Task: estimate the r2SCAN result for AuAgMo16 (C2/m) (-0.8% uniaxial strain along [100]).
Answer: largest Ag–ligand distance in the first coordination shell 3.204 Å and mean transverse strain ε_trans 0.332 %

Q: What does r2SCAN give for Ag3Cl5 (C2/m) (+1% uniaxial strain along [010])?
A: The largest Ag–ligand distance in the first coordination shell is 2.578 Å and the mean transverse strain ε_trans is -0.106 %.

Task: estimate the r2SCAN result for Ag5Pd4 (Immm) (-3% biaxial strain in the (100) plane).
Answer: largest Ag–ligand distance in the first coordination shell 2.957 Å and strain perpendicular to the (100) plane 3.583 %

Q: What does r2SCAN give for Ag2GeSTe2 (Cmc21) (+0.8% uniaxial strain along [100])?
A: The largest Ag–ligand distance in the first coordination shell is 2.888 Å and the mean transverse strain ε_trans is -0.299 %.

Q: What does r2SCAN give for Ag5Sc (C2/m) (+1% biaxial strain in the (010) plane)?
A: The largest Ag–ligand distance in the first coordination shell is 3.060 Å and the strain perpendicular to the (010) plane is -1.625 %.

Task: estimate the r2SCAN result for Ag4Ge2S4TeSe (Cm) (+2% biaxial strain in the (001) plane).
Answer: largest Ag–ligand distance in the first coordination shell 2.832 Å and strain perpendicular to the (001) plane -1.869 %

Q: What does r2SCAN give for Cu2AgAlNi12 (P-1) (+3% biaxial strain in the (010) plane)?
A: The largest Ag–ligand distance in the first coordination shell is 2.624 Å and the strain perpendicular to the (010) plane is -3.283 %.

Task: estimate the r2SCAN result for Cu3Ag (C2/m) (-1.2% biaxial strain in the (001) plane).
Answer: largest Ag–ligand distance in the first coordination shell 2.673 Å and strain perpendicular to the (001) plane 1.830 %

Task: estimate the r2SCAN result for Sn3Cu2Ag2Pd5 (Imm2).
Answer: largest Ag–ligand distance in the first coordination shell 3.152 Å

Q: What does r2SCAN give for Ru4AgIr2 (Imm2) (at 2 GPa)?
A: The largest Ag–ligand distance in the first coordination shell is 2.838 Å and the relative volume variation is -0.721 %.

Q: What does r2SCAN give for AgYBaSe3 (Cmcm) (+2% biaxial strain in the (001) plane)?
A: The largest Ag–ligand distance in the first coordination shell is 2.670 Å and the strain perpendicular to the (001) plane is -1.099 %.

Task: estimate the HSE06 result for GaAlZn2Ag2Se6 (P1) (-4.5% uniaxial strain along [010]).
Answer: largest Ag–ligand distance in the first coordination shell 2.652 Å and mean transverse strain ε_trans 1.527 %

Task: estimate the r2SCAN result for Sn2Ag5 (P-1) (-0.8% biaxial strain in the (010) plane).
Answer: largest Ag–ligand distance in the first coordination shell 3.148 Å and strain perpendicular to the (010) plane 1.076 %

Task: estimate the r2SCAN result for CdAgCuGeSe2Te2 (P1).
Answer: largest Ag–ligand distance in the first coordination shell 2.768 Å

Task: estimate the r2SCAN result for Ag3PSe4 (Pmn21).
Answer: largest Ag–ligand distance in the first coordination shell 3.249 Å

Task: estimate the r2SCAN result for SnInAg (C2/m) (-1% uniaxial strain along [001]).
Answer: largest Ag–ligand distance in the first coordination shell 2.921 Å